Calculated properties

crystal	space group	method	remark	formation energy from the elements [eV atom⁻¹]
orthorhombic ordered Rb<sub>0.5</sub>K<sub>0.5</sub>NaSe<sub>0.5</sub>S<sub>0.5</sub>	Imm2	optB88-vdW	doubtful: it includes the strain energy of another functional's geometry	-1.2
tetragonal cesium zinc tin telluride Cs<sub>2</sub>ZnSnTe<sub>4</sub>	I-42m	r2SCAN+SOC	-	-0.8
monoclinic BiAsTe<sub>3</sub>	P2<sub>1</sub>/m	PET-OMAD-S (machine-learned potential)	-	-0.1
trigonal potassium scandium sulfide KScS<sub>2</sub>	P-3m1	DFT (LDA)	-	-1.9
orthorhombic strontium lead selenide Sr<sub>3</sub>PbSe<sub>4</sub>	Pmmm	DFT-HSE06	-	-1.8
In2Al5P3As4	R3m	DFT (LDA)	-	-0.4
orthorhombic Au<sub>4</sub>InSn<sub>3</sub> intermetallic	Pmm2	DFT-r2SCAN	-	-0.2
tetragonal Ti<sub>5</sub>Cu<sub>3</sub> intermetallic	P-4m2	PET-OMat-S (machine-learned potential)	-	0.0
KGaSn	P63/mmc	DFT-HSE06	-	-0.2
BaMgZn2Al2	P-3m1	DFT-r2SCAN	-	-0.2
orthorhombic LuHgOS	Cmme	WC	doubtful: it includes the strain energy of another functional's geometry	-1.8
Cs2SCl4IBr	I4mm	DFT-HSE06	-	-1.0
monoclinic magnesium lead tin sulfide MgPbSn<sub>4</sub>S<sub>6</sub>	P2/m	DFT-r2SCAN	-	-0.6
cubic manganese rhodium silicide MnRh<sub>2</sub>Si	Fm-3m	optB86b-vdW	doubtful: it includes the strain energy of another functional's geometry	-0.5
tetragonal Ti<sub>2</sub>PtIrCu<sub>2</sub>Al<sub>2</sub>	P-4m2	WC	doubtful: it includes the strain energy of another functional's geometry	-0.7
ZrNb2Se4Te2	P3m1	HSE06+D3(BJ)	-	-0.9